At the HSE06 level, La on Hf's site next to interstitial H in monoclinic HfO2 [P21/c] (charge +1, spin 1/2, about C1 symmetry, nucleus: Hf with 7 O at 2.00 to 2.32 Å, 2.1 Å from the atom with the most spin) (remark: the isotropic part lacks core polarization) shows a principal ¹⁷⁷Hf hyperfine value (smallest in size) of -21.7 MHz, a principal ¹⁷⁷Hf hyperfine value (middle in size) of -24.0 MHz and a principal ¹⁷⁷Hf hyperfine value (largest in size) of -26.3 MHz.